First-principles data

r²SCAN-D4//ωB97X-D3(BJ) gives gaseous Co(acac)(C2H4)⁺ (quartet, cation of: (acetylacetonato)(ethylene)cobalt) an E$_{el}$(doublet) − E$_{el}$(quartet) of 0.30 eV.
PBE0-D3(BJ)//ωB97X-D3(BJ) gives gaseous MnCp(C2Me2)(CO)⁻ (quartet, anion of: (2-butyne)(carbonyl)(cyclopentadienyl)manganese) (remark: a ground state's spin is unsure) an E$_{el}$(doublet) − E$_{el}$(quartet) of 0.33 eV.